First-principles data

r2SCAN+rVV10 gives the band of the O-H stretch of OH bonded to Hf and Si (one mode per cell) at the reacting site before the step Hf-O-H* + SiMe3(NMe2) → Hf-O-SiMe3* + HNMe2 (earlier: HfCl4 binds at O-H and loses Cl as HCl, then H2O replaces the grafted group's Cl with OH, releasing HCl (three times)) on low-cristobalite SiO2(101) (single-silanol coverage: 4.9 nm⁻²) (simulation cell of 1.6 nm²) (remark: not checked against measurements) a surface-normal component of the infrared intensity per cell of 14 km/mol.